Computed values

| Compound | Symmetry | Case | Theory | Remark | Result | measured |
|---|---|---|---|---|---|---|
| HF/trifluoroacetic acid at 270 °C and 3000 Pa | - | - | B3LYP-D3(BJ) | the pressure is the additive's, beside 1,000 Pa of HF | ETS with helper on nitride -0.46 eV; saddle-point energy on oxide with the helper molecule 0.26 eV | - |
| CsBaPt4 | F-43m | - | DFT-r2SCAN | - | E_f -0.47 eV/atom | - |
| crystal of ZnTe with arsenic doping of 10^18.5 per cm³, thermally annealed at 375 °C following 600 °C growth at anion share 0.1 under hydrogen at 10^0 bar | - | - | VASP (PBEsol) | an upper limit | decimal logarithm of the compensation charge density in cm⁻³ 12 | - |
| Ru2NaAs2 | I4/mmm | - | r2SCAN+rVV10 | - | ρ_calc 7.06 g/cc; cohesive energy of the solid 4.53 eV/atom; electronic density of states at the Fermi level N(EF) 0.471 per eV per atom | - |
| Rh8Sr3B6 | Fmmm | - | DFT-r2SCAN | - | ρ_calc 8.05 g/cc; decomposition energy (negative if stable) -2 meV per atom; cohesive energy of the solid 5.69 eV/atom; electronic density of states at the Fermi level N(EF) 0.27 per eV per atom | - |
| In4PAs3/AlGaSb2 (cation first, ε = −1% in AlGaSb2) | - | - | Our DFT code (LDA) | positive if it keeps its carrier in the second material | valence band offset (VBO) 0.405 eV; conduction band offset (CBO) -0.985 eV | - |
| C-terminated 3C-SiC(111) surface functionalized with ⅔ NC and ⅓ P | - | - | DFT-PBEsol | - | grafting energy 0.650 eV per site | - |
| SnMgI4 | P3m1 | - | r2SCAN+rVV10 | - | ρ_calc 4.86 g/cc; cohesive energy of the solid 2.67 eV/atom | - |
| LaPb2O3I | Pmma | - | HSE06+D3 | - | theoretical minimum direct band gap 3.62 eV; ρ_calc 8.15 g/cc; decomposition energy (negative if stable) 23 meV per atom | - |
| SnGeSeS | P21/m | (100) surface | r2SCAN+rVV10 | - | VBM depth below vacuum 4.95 eV | - |
| full-Heusler PbPd2Y | - | (111) surface | DFT-r2SCAN | - | vacuum work function 4.34 eV | - |
| lead monobromide | I4/mmm | - | r2SCAN+rVV10 | - | E_f -0.51 eV/atom | - |
| AuTh2 | I4/mcm | - | DFT-r2SCAN | - | E_f -0.46 eV/atom | - |
| LaCa | P4/mmm | - | DFT-r2SCAN | the magnetic order is undecided | magnetization M 0.11 Bohr magnetons per atom | - |
| CdYCsTe3 | Cmcm | - | r2SCAN+rVV10 | - | E_f -1.31 eV/atom | - |
| AlSbO4 | I41md | - | NEVPT2 | - | E(⁴T_2) of Cr³⁺ 2.18 eV; ⁴A2→⁴T1(F) transition energy of Cr³⁺ 3.21 eV | - |
| β-lithium metatitanate | C2/c | - | DFT-HSE06 | - | magnetization M 0.00 Bohr magnetons per atom | - |
| Tl3Pd13 | Im-3m | H_i center | DFT-r2SCAN | - | E_bind (single H interstitial) 0.24 eV; partial atomic volume of a single added H atom 4.0 Å^3; change in total cell magnetisation on addition of one hydrogen atom 0.00 Bohr magnetons | - |
| Ge knocked out of Ge at +1.5% strain | - | - | VASP (LDA) | - | threshold displacement energy 7.13 eV; electron threshold energy for knock-on displacement 198 keV; energy barrier for return 0.567 eV; defect-pair relaxation volume -1.74 Å^3 | - |
| Ni4Sb3Te3 | Pm | - | DFT-r2SCAN | - | mean atomic volume 21.7 Å^3/atom | - |
| Cu2BaS2 | I4/mmm | - | DFT-HSE06 | - | theoretical minimum direct band gap 1.44 eV | Cu2BaS2 (α, Pnma): band gap = 2.3 eV |
| ThCaN2 | I41/amd | - | DFT-r2SCAN | - | ρ_calc 7.44 g/cc; decomposition energy (negative if stable) -172 meV per atom; cohesive energy of the solid 6.04 eV/atom | - |
| KCuSc2Te4 | P2/m | - | r2SCAN+rVV10 | - | E_f -1.20 eV/atom | - |
| Ba3CaNd8Pd4O20 | Aea2 | no spin | DFT-r2SCAN | - | ρ_calc 7.25 g/cc | - |
| AlLuS3 | Pnma | - | DFT-HSE06 | - | theoretical minimum direct band gap 3.80 eV | - |
| W2Sc | Fd-3m | - | DFT-PBEsol | - | E_f 0.06 eV/atom | - |
| AlGa3Se4 | P3m1 | - | r2SCAN+rVV10 | - | magnetization M 0.00 Bohr magnetons per atom | - |
| LaNi2As2 | I4/mmm | - | DFT-r2SCAN | - | ρ_calc 7.78 g/cc; cohesive energy of the solid 4.69 eV/atom; electronic density of states at the Fermi level N(EF) 0.50 per eV per atom | - |
| ThRu3C | Pm-3m | (100) surface | RPBE | - | energy of hydrogen adsorption with the revised Perdew–Burke–Ernzerhof (RPBE) functional -0.98 eV | - |
| PdHf | Cmcm | (001) surface | DFT-r2SCAN | - | vacuum work function 4.11 eV | - |
| Al2La3Ge2 | Immm | - | DFT-PBE | - | maximum local magnetic moment 0.15 Bohr magnetons; saturation magnetisation μ_0M_s 0.00 T; magnitude of the spin polarisation of the Fermi-level density of states 0.0 %; energy by which FM order is favored over the best competing order -4 meV per magnetic atom | - |
| IrLiP | P4/nmm | (001) surface | r2SCAN+rVV10 | - | vacuum work function 2.53 eV | - |